Simulation summary

We ran ωB97M-V//ωB97X-D3(BJ) on the gas-phase dissociation AsH2(OMe)⁻ → AsH(OMe) + H⁻ (remark: not checked against measurements; the ion is at best metastable) and found that its E_diss at 0 K is 1.78 eV.

When the gas-phase dissociation RhCp(CO)(NCMe)⁺ → RhCp(NCMe)⁺ + CO (NCMe: acetonitrile) is calculated with ωB97M-V//ωB97X-D3(BJ) (remark: not checked against measurements; far from the other functionals), the E_diss at 0 K is 1.51 eV.

We ran ωB97M-V//ωB97X-D3(BJ) on the gas-phase dissociation Si2H6⁻ → SiH3⁻ + SiH3 (remark: not checked against measurements; the ion is at best metastable) and found that its E_diss at 0 K is 1.29 eV.

When the gas-phase dissociation SnHEt2⁺ → SnHEt + C2H5⁺ is calculated with ωB97M-V//ωB97X-D3(BJ) (remark: not checked against measurements), the E_diss at 0 K is 3.04 eV.